Computed values

## wurtzite GaN (P63mc), interstitial Mo, charge +3, spin 3/2, about Cs symmetry, nucleus: Ga with 4 N at 1.81 to 2.07 Å and 1 Mo at 2.44 Å, 2.44 Å from the atom with the most spin, mean of 2 alike
HSE06 hybrid DFT results
remark: the isotropic part lacks core polarization
isotropic ⁶⁹Ga hyperfine coupling a: -32.7 MHz
axial ⁶⁹Ga hyperfine coupling b (A∥ = a + 2b): 2.67 MHz